Simulation summary

| Crystal | Symmetry | Theory | Remark | Formation energy per atom [eV per atom] |
|---|---|---|---|---|
| CdPtLu4 | #216 | WC | doubtful: it includes the strain energy of another functional's geometry | -0.6 |